First-principles data

Sb<sub>4</sub>Se<sub>3</sub> in Pnma, at p = 1.5 GPa / r2SCAN+D3(BJ) / maximum first-shell bond length around antimony: 2.880 Å / volumetric change: -9.349 %